First-principles data

- stannite Ag2CdGeSe4 (I-42m), (100) surface, 8.8 Å film: DFT (LDA) (remark: doubtful: it includes the strain energy of another functional's geometry) surface energy γ 0.70 J m⁻²